Calculated properties

clean Cu(111), surface Cu atom (bonded to 9 Cu, and to Si of the adsorbate; level with the adsorbate-free surface's top heavy atom; Cu-Cu 2.48 to 2.61 Å, Cu-adsorbate Si 2.27 Å; one of 2 alike) beside intact adsorbed SiCl2, surface concentration Γ = 1.14 nm⁻² by r2SCAN ΔSCF on r2SCAN+rVV10 geometries (remark: its lab check passed, but had no case like this; at best metastable, as a reacted form is lower) -> Cu 2p3/2 binding energy (referenced to the Fermi level, calibrated to one measured line) 933.13 eV, binding energy offset of the copper 2p3/2 photoemission peak from the substrate's own peak 0.33 eV, Cu 2p3/2 XPS shift due to initial-state effects, measured from the substrate's own peak 0.48 eV, screening component of the substrate-referenced copper 2p3/2 binding-energy shift -0.15 eV